Calculated properties

Formula & Space group & System & Functional & Result \\
\hline
La$_{3}$Al$_{3}$N$_{2}$O$_{6}$ & Cm & +2.4% uniaxial strain along [001] & DFT-PBEsol & d$_{max}$ from Al to its first coordination shell 1.928 Å; average transverse strain -0.680 % \\
PtNi3Al4 & Pm & +1% uniaxial strain along [010] & DFT-PBEsol & d$_{max}$ from Al to its first coordination shell 2.942 Å; average transverse strain -0.282 % \\
RuCoCu$_{4}$Al$_{6}$ & P2/m & at 6 GPa & DFT-PBEsol & d$_{max}$ from Al to its first coordination shell 3.093 Å; volume change -4.024 % \\
GaAlP$_{2}$ & Cm & -0.75% uniaxial strain along [010] & DFT-PBE & d$_{max}$ from Al to its first coordination shell 2.381 Å; average transverse strain 0.174 % \\
InAlNSb & Cm & +1% biaxial strain in the (010) plane & DFT-PBEsol & d$_{max}$ from Al to its first coordination shell 1.908 Å; ε$_{⊥}$ (normal to the (010) plane) -0.675 % \\